Calculated properties

Q: What does r2SCAN+U give for La2MgMoO6 [P21/c]?
A: The net moment is 0.00 μB per atom.